First-principles data

bare (0001)-oriented cobalt surface, surface Co atom (bonded to 9 Co, and to N and C of the adsorbate; 0.2 Å above the adsorbate-free surface's top heavy atom) beside the adsorbed product of the step NMe2* → MeN=CH2* + H* (earlier: NMe2 is adsorbed alone), θ = 1.19 nm⁻² by r²SCAN ΔSCF on r²SCAN+rVV10 geometries (remark: its lab check passed, but had no case like this; its calibration, in a metal, may not carry over; the product may have lower forms; about the mean of a spin-split line) → EB(Co 2p3/2) (EF = 0, calibrated to one experimental line) 778.46 eV